Simulation summary

DFT (r2SCAN) run on NaSmP2S6 (P21/c, monoclinic) finished: V_zz at the Na nucleus = 0.43 ×10²¹ V/m², η_Q(Na) = 0.49, absolute value of eQV_zz/h at the sodium nucleus = 1.08 MHz, highest ν_NQR(Na) = 0.561 MHz
DFT (r2SCAN) run on Mg8NiGa2 (C2/m) finished: minimum magnesium–nickel bond distance d_min = 2.59 Å, minimum magnesium–gallium bond distance d_min = 2.80 Å
DFT (r2SCAN) run on K2SbCl3F2 (P212121, orthorhombic) finished: 3p-projected electron count per K site in the occupied bands = 6.0, normalized first moment of the occupied K 3p projected density of states about the VBM = -11.72 eV, 5s-projected electron count per Sb site in the occupied bands = 1.7, normalized first moment of the occupied Sb 5s projected density of states about the VBM = -6.21 eV, 5p-projected electron count per Sb site in the occupied bands = 1.4, normalized first moment of the occupied Sb 5p projected density of states about the VBM = -3.67 eV
r2SCAN + SOC run on CaLaAsSe (R3m, rhombohedral) finished: VB split-off energy = 0.28 eV, energy separation of the spin-split valence bands = 0.00 meV, spin-splitting energy ΔE (CB) = 0.00 meV, conduction-band spin-splitting coefficient α = 0.14 eV Å